Computed values

According to r²SCAN, Mo2Ni4Al3Ga3 (I4/mmm) has a lowest q = 0 optical phonon frequency ν_opt (minus sign if imaginary) of 96.48 cm⁻¹.